Simulation summary

A 2D sheet of PtPdSe4 (C2/m, No. 12) (1L) was studied in r²SCAN+D3(BJ), where its energy of cleavage equals 0.50 J m-2.
Within DFT-PBEsol, O_P (site 3 of 5) in TaNb7P8 (Cmm2, No. 35) (doped with 12.5% oxygen) is found to have a density of states within about 0.4 eV of the Fermi energy of 0.342 states/eV per atom.
Within DFT-PBEsol, Cu_Mn in CrMn2Pt (P4/mmm, No. 123) (doped with 6.25% copper) (remark: doubtful) is found to have a density of states within about 0.4 eV of the Fermi energy of 0.914 states/eV per atom, a spin polarization near the Fermi level of -28.09 %, a total spin moment per cell of 13.86 Bohr magnetons and a largest atomic spin magnetic moment of 2.480 Bohr magnetons.
Within DFT-HSE06, the (001) facet of Zr5S2 (C2/c, No. 15) (film thickness 6.4 Å) is found to have a theoretical bandgap energy of 0.00 eV.
Within DFT-HSE06, the (001) facet of θ-CuGa2 (film thickness 17.3 Å) is found to have a work function Φ of 4.72 eV.
Within rVV10, a 2D sheet of Mg2BrI3 (Pm, No. 6) (3 layers thick) is found to have an energy of cleavage of 0.26 J m-2.
The (100) facet of Pd6Au2Ag (C2/m, No. 12) (film thickness 8.4 Å) was studied in DFT-PBEsol, where its density of states within about 0.2 eV of the Fermi energy equals 1.474 states/eV per atom.
Sc2FeZnB (C2/m, No. 12) was studied in GAM, where its magnetic moment per atom equals 0.18 μB per atom.